Computed values

With r²SCAN shifted to the HSE06 gap, we obtain for strontium orthotellurate (R$\bar{3}$) a refractive index at 589 nm (across c) of 1.79 and a refractive index at 589 nm (along c) of 1.78.
Calculations on MnTe$_2$Zn (R3m) with r²SCAN+rVV10 shifted to the HSE06 gap yield a refractive index at 589 nm (across c) of 2.95 and a refractive index at 589 nm (along c) of 2.92.
Calculations on SrBe2N2 (I4/mcm) with r²SCAN shifted to the HSE06 gap yield a refractive index at 589 nm (across c) of 2.14 and a refractive index at 589 nm (along c) of 2.22.
Calculations on C$_{12}$H$_{17}$OP (P2$_1$) with r²SCAN+rVV10 shifted to the HSE06 gap yield a refractive index at 589 nm (along b) of 1.66, a refractive index at 589 nm (at 19° from a) of 1.71 and a refractive index at 589 nm (at 29° from c) of 1.80.
With r²SCAN shifted to the HSE06 gap, we obtain for O$_{28}$S$_8$Sr$_2$Ti (P2$_1$/c) a refractive index at 589 nm (at 13° from a) of 1.63, a refractive index at 589 nm (at 37° from c) of 1.65 and a refractive index at 589 nm (along b) of 1.66.
Calculations on C13H11CuN3O5S (P1) with r²SCAN+rVV10 shifted to the HSE06 gap yield a refractive index at 589 nm (along a) of 1.64, a refractive index at 589 nm (at 7° from b) of 1.84 and a refractive index at 589 nm (nearly perpendicular to the ab plane) of 1.93.
Calculations on Fe$_5$NiO$_{24}$P$_6$ (P1) with r²SCAN+U shifted to the HSE06 gap yield a refractive index at 589 nm (at 56° from b) of 1.25, a refractive index at 589 nm (at 46° from a) of 1.60 and a refractive index at 589 nm (at 31° from c) of 1.79.
Calculations on caesium hexafluorotitanate (P$\bar{3}$m1) with r²SCAN shifted to the HSE06 gap yield a refractive index at 589 nm (across c) of 1.57 and a refractive index at 589 nm (along c) of 1.55.
With r²SCAN+rVV10 shifted to the HSE06 gap, we obtain for C$_{15}$H$_{10}$Cl$_2$N$_2$O$_2$ (P$\bar{1}$) a refractive index at 589 nm (at 14° from b) of 1.62, a refractive index at 589 nm (nearly perpendicular to the ab plane) of 2.05 and a refractive index at 589 nm (at 28° from a) of 2.60.
With r²SCAN shifted to the HSE06 gap, we obtain for NbO$_5$Ta (Cc) a refractive index at 589 nm (along c) of 2.14, a refractive index at 589 nm (along b) of 2.24 and a refractive index at 589 nm (perpendicular to the bc plane) of 2.35.
Calculations on Ba$_2$BiLaO$_6$ (P2$_1$/c) with r²SCAN shifted to the HSE06 gap yield a refractive index at 589 nm (nearly perpendicular to the ab plane) of 2.08, a refractive index at 589 nm (along b) of 2.08 and a refractive index at 589 nm (at 9° from a) of 2.10.
Calculations on AgHfKS$_3$ (P2$_1$/m) with r²SCAN shifted to the HSE06 gap yield a refractive index at 589 nm (at 23° from a) of 2.42, a refractive index at 589 nm (along b) of 2.71 and a refractive index at 589 nm (at 42° from c) of 2.73.